Computed values

[MACE-MPA-0 (machine-learned potential)] Pb2CdSnSe2S2 [Pm, No. 6], +1.6% biaxial strain in the (100) plane: V/N = 26.9 Å³ per atom
[r2SCAN+rVV10+SOC] PSnF7 [P-1, No. 2]: V/N = 12.2 Å³ per atom